Si₃Ge (P-4m2) with a substitutional Te concentration of 2.5×10²⁰/cm³ (0.694% of Si lattice sites), ordered alloy, charge-neutral dopants repeated periodically, Si_2Ge_2-coordinated site, cell at the pristine-host r2SCAN lattice, site symmetry mm2 (C2v), spin-orbit omitted
functional: LAK on r2SCAN geometries
remark: not checked against measurements; another form is close in energy, and other methods may prefer it; its carriers are neither clearly free nor bound
projection of the CBM state onto Te: 2.4 %
difference in conduction band edge energy between spin channels (minority minus majority): 0.008 eV